{"formula": "triclinic In₃N₂P", "sg": "P1, #1", "case": "O_N defect (site 3 of 4), on 1 of 8 sublattice sites", "xc": "HSE", "theoretical HOMO-LUMO energy gap ΔEHL [eV]": 0.000}
{"formula": "monoclinic In₅GaN₆", "sg": "Cm, #8", "case": "O_N defect (site 6 of 6), with 16.7% oxygen", "xc": "TM", "theoretical HOMO-LUMO energy gap ΔEHL [eV]": 0.000}
{"formula": "InN", "sg": "F-43m", "case": "As substituting for In, 1 in 16", "xc": "HSE", "theoretical HOMO-LUMO energy gap ΔEHL [eV]": 0.000}
{"formula": "cubic MgCeNi₄", "sg": "F4̄3m, #216", "xc": "GGA-PBEsol", "remark": "doubtful", "theoretical HOMO-LUMO energy gap ΔEHL [eV]": 0.000}
{"formula": "trigonal MgZnSe₂", "sg": "P3m1, #156", "case": "Sb_Se defect (site 6 of 6), with 16.7% antimony", "xc": "r²SCAN", "theoretical HOMO-LUMO energy gap ΔEHL [eV]": 0.000}
{"formula": "orthorhombic BaPdS₂", "sg": "Cmcm, #63", "case": "Sb_S defect, on 1 of 16 sublattice sites", "xc": "GGA-PBEsol", "theoretical HOMO-LUMO energy gap ΔEHL [eV]": 0.133}
{"formula": "kesterite-type copper zinc tin sulfide", "case": "Bi_S defect, on 1 of 16 sublattice sites", "xc": "MS1", "theoretical HOMO-LUMO energy gap ΔEHL [eV]": 0.000}
{"formula": "orthorhombic MgVO₃", "sg": "Cmcm, #63", "xc": "HSE", "theoretical HOMO-LUMO energy gap ΔEHL [eV]": 4.037, "max. atomic spin moment ms [Bohr magnetons]": 0.784}
{"formula": "triclinic Ga₃AlAs₂Sb₂", "sg": "P1, #1", "case": "neutral Hᵢ defect, supercell of 32 atoms", "xc": "HSE", "theoretical HOMO-LUMO energy gap ΔEHL [eV]": 0.000}
{"formula": "InCrBF6", "sg": "P1", "case": "Cu substituting for Cr, 1 in 4", "xc": "RS-DDH", "theoretical HOMO-LUMO energy gap ΔEHL [eV]": 2.639, "total magnetic moment per cell [Bohr magnetons]": 13, "max. atomic spin moment ms [Bohr magnetons]": 3.709}
{"formula": "monoclinic In₄Ga₄SiP₅Sb₂", "sg": "Cm, #8", "case": "near configuration", "xc": "r²SCAN", "theoretical HOMO-LUMO energy gap ΔEHL [eV]": 0.000}
{"formula": "tetragonal BaCu₂O₄", "sg": "I4₁/a, #88", "case": "Cl_O defect, on 1 of 16 sublattice sites", "xc": "HSE", "theoretical HOMO-LUMO energy gap ΔEHL [eV]": 1.326, "total magnetic moment per cell [Bohr magnetons]": 1, "max. atomic spin moment ms [Bohr magnetons]": 0.604}
{"formula": "FeSi-type RuSi", "sg": "P213", "case": "Nb substituting for Ru, 1 in 16", "xc": "r²SCAN", "theoretical HOMO-LUMO energy gap ΔEHL [eV]": 0.000}
{"formula": "corundum-type gallia", "case": "Be_Ga defect, on 1 of 16 sublattice sites", "xc": "DD-r2SCANH", "theoretical HOMO-LUMO energy gap ΔEHL [eV]": 0.000, "total magnetic moment per cell [Bohr magnetons]": 1, "max. atomic spin moment ms [Bohr magnetons]": 0.238}
{"formula": "In3Ga4PAs6", "sg": "Cm", "xc": "GGA-PBEsol", "theoretical HOMO-LUMO energy gap ΔEHL [eV]": 0.066}
{"formula": "rhombohedral In₄Ga₂AlP₇", "sg": "R3m, #160", "case": "Hg_In defect (site 3 of 4), on 1 of 12 sublattice sites", "xc": "r²SCAN", "theoretical HOMO-LUMO energy gap ΔEHL [eV]": 0.000}
{"formula": "monoclinic Sr₂AlGeP", "sg": "P2₁/m, #11", "xc": "LDA", "theoretical HOMO-LUMO energy gap ΔEHL [eV]": 0.181}
{"formula": "monoclinic In₃Ga₂AlSb₆", "sg": "Pm, #6", "case": "As_Sb defect (next to 1 Ga and 3 In), on 1 of 12 sublattice sites", "xc": "r²SCAN", "theoretical HOMO-LUMO energy gap ΔEHL [eV]": 0.178}
{"formula": "monoclinic Ba₂SrCaSe₄", "sg": "P2/m, #10", "case": "neutral v_Se defect (next to 3 Ba, 1 Ca and 2 Sr), supercell of 32 atoms", "xc": "r²SCAN", "theoretical HOMO-LUMO energy gap ΔEHL [eV]": 0.000}
{"formula": "In2Ga2As3Sb", "sg": "Fmm2", "case": "Si substituting for Sb, 1 in 4", "xc": "LDA", "theoretical HOMO-LUMO energy gap ΔEHL [eV]": 0.000}
{"formula": "monoclinic NbVO₅", "sg": "C2/m, #12", "case": "Ti_Nb defect, on 1 of 6 sublattice sites", "xc": "DD-r2SCANH", "theoretical HOMO-LUMO energy gap ΔEHL [eV]": 3.290, "total magnetic moment per cell [Bohr magnetons]": 1, "max. atomic spin moment ms [Bohr magnetons]": 0.808}
{"formula": "monoclinic Sn₃Ge₁₃", "sg": "Cm, #8", "case": "Sb_Sn defect (site 1 of 3), on 1 of 6 sublattice sites", "xc": "HSE", "theoretical HOMO-LUMO energy gap ΔEHL [eV]": 0.000}
{"formula": "orthorhombic InGaAsSb", "sg": "I2₁2₁2₁, #24", "case": "neutral Sbᵢ defect, supercell of 32 atoms", "xc": "GGA-PBEsol", "theoretical HOMO-LUMO energy gap ΔEHL [eV]": 0.000}
{"formula": "Cu2ZnGeTe4", "sg": "I-42m", "case": "Ir substituting for Zn, 1 in 5", "xc": "r2SCAN+D3(BJ)", "theoretical HOMO-LUMO energy gap ΔEHL [eV]": 0.000}
{"formula": "monoclinic Sn₃Ge₃Si₂", "sg": "Pm, #6", "xc": "vdW-DF2", "theoretical HOMO-LUMO energy gap ΔEHL [eV]": 0.000}
{"formula": "rhombohedral MgMn₂SnO₆", "sg": "R3, #146", "xc": "HSE", "theoretical HOMO-LUMO energy gap ΔEHL [eV]": 1.252, "max. atomic spin moment ms [Bohr magnetons]": 4.231}
{"formula": "tetragonal cesium tetrachloropalladate(II) (Cs₂PdCl₄)", "sg": "P4/mmm, #123", "xc": "TASK", "theoretical HOMO-LUMO energy gap ΔEHL [eV]": 2.223}
{"formula": "triclinic In₇As₂Sb₅", "sg": "P1, #1", "case": "Sn_In defect (site 1 of 7), on 1 of 14 sublattice sites", "xc": "r²SCAN", "theoretical HOMO-LUMO energy gap ΔEHL [eV]": 0.000}
{"formula": "HfSTe", "case": "Sn_Hf defect (12-fold site) in a sheet, on 1 of 12 sublattice sites", "xc": "r2SCAN+D3(BJ)-ATM", "theoretical HOMO-LUMO energy gap ΔEHL [eV]": 0.000}
{"formula": "rhombohedral Cd₅Zn₂Se₃Te₄", "sg": "R3m, #160", "case": "I_Se defect (site 2 of 3), on 1 of 9 sublattice sites", "xc": "MS-B86bl", "theoretical HOMO-LUMO energy gap ΔEHL [eV]": 0.000}
{"formula": "hexagonal BaSi₄O₉", "sg": "P6̄c2, #188", "case": "Rh_Si defect (4-fold site), on 1 of 8 sublattice sites", "xc": "GGA-PBEsol", "theoretical HOMO-LUMO energy gap ΔEHL [eV]": 0.528}
{"formula": "Cd3S2Te", "sg": "P3m1", "case": "neutral Cd-on-Te antisite, 24-atom cell", "xc": "LDA", "theoretical HOMO-LUMO energy gap ΔEHL [eV]": 0.000}